crystal & space group & system & method & remark & result \\
\hline
cubic SrTiO3 & Pm-3m & Gd on Sr's site & DD-RSH-CAM & this method missed its lab check on levels & photoluminescence linewidth at 300 K for recombination of a valence-band hole with the defect in charge state 0 0.64 eV \\
YAG (Y3Al5O12) & - & Nb_Al defect, on the 16a site with 6 O neighbours at a mean 1.92 Å & HSE06 hybrid DFT & - & photoluminescence linewidth at 300 K for recombination of a valence-band hole with the defect in charge state +1 0.77 eV \\
cubic ordered Ga0.25Al0.75P & P-43m, cubic & Li_Ga defect, an ordered alloy & HSE06 hybrid DFT & not converged with the cell's size & spectral width of the emission at T = 300 K (e⁻ capture, initial q = -1) 0.38 eV \\
cubic ordered Mg0.125Zn0.875Se & F-43m, cubic & Sn_Mg defect, an ordered alloy & HSE06 hybrid DFT & - & photoluminescence linewidth at 300 K for recombination of a valence-band hole with the defect in charge state +1 0.41 eV \\
α-Ga2O3 & - & Ba_Ga defect & HSE06 hybrid DFT & not checked against measurements & spectral width of the emission at T = 300 K (e⁻ capture, initial q = 0) 0.75 eV \\
HfSiO4 & I41/amd & Re on Hf's site & DD-RSH-CAM & - & spectral width of the emission at T = 300 K (e⁻ capture, initial q = +1) 0.93 eV \\
monoclinic Al7BN8 & Cm, monoclinic & Sc_Al defect, an ordered alloy, on the 4b site with 4 N neighbours at a mean 1.90 Å & HSE06 hybrid DFT & - & photoluminescence linewidth at 300 K for recombination of a valence-band hole with the defect in charge state -1 0.75 eV \\
Al8SbAs7 & F-43m & W on Al's site, an ordered alloy, on the 16e site with 3 As + 1 Sb neighbours at a mean 2.49 Å & DD-RSH-CAM & - & photoluminescence linewidth at 300 K for recombination of a valence-band hole with the defect in charge state 0 0.26 eV \\
rhombohedral YOF & - & Ag_Y defect & DD-RSH-CAM & - & spectral width of the emission at T = 300 K (e⁻ capture, initial q = -1) 0.75 eV \\
monoclinic ordered Sc0.125Al0.875N & Cm, monoclinic & vanadium substituting for Al, an ordered alloy, on the 2a site with 4 N neighbours at a mean 1.91 Å & DD-RSH-CAM & this method missed its lab check on levels & spectral width of the emission at T = 300 K (e⁻ capture, initial q = +1) 0.71 eV \\
orthorhombic ordered Mg0.5Zn0.5O & Pmc21, orthorhombic & Pd_Mg defect, an ordered alloy & DD-RSH-CAM & - & spectral width of the emission at T = 300 K (e⁻ capture, initial q = +1) 0.67 eV \\
cubic AlP & - & Pd_i defect & HSE06 hybrid DFT & a lower state may be missing; this method missed its lab check on levels & spectral width of the emission at T = 300 K (e⁻ capture, initial q = +1) 0.27 eV \\
ordered In$_{0.25}$Al$_{0.75}$P & P-43m, #215 & Bi-on-Al substitution, alloy with ordered site occupancies & DD-RSH-CAM & - & photoluminescence linewidth at 300 K for recombination of a valence-band hole with the defect in charge state 0 0.24 eV \\
monoclinic ordered In0.125Al0.875N & Cm, monoclinic & Pt_In defect, an ordered alloy & HSE06 hybrid DFT & - & photoluminescence linewidth at 300 K for recombination of a valence-band hole with the defect in charge state -1 0.53 eV \\
rutile GeO2 & P42/mnm & Nb on Ge's site & DD-RSH-CAM & this method missed its lab check on levels & photoluminescence linewidth at 300 K for recombination of a valence-band hole with the defect in charge state 0 0.70 eV \\
zircon (ZrSiO4) & - & Ca_Zr defect & DD-RSH-CAM & a charge may not be stable & spectral width of the emission at T = 300 K (e⁻ capture, initial q = -1) 0.86 eV \\